Simulation summary

At the r2SCAN+rVV10 level, TlInCdGeSe4 [I222] (remark: doubtful: the cell and its end members may not have kept one structure) shows an energy of mixing from Tl2CdGeSe4 and In2CdGeSe4 in the I-42m structure of 1.128 meV/atom.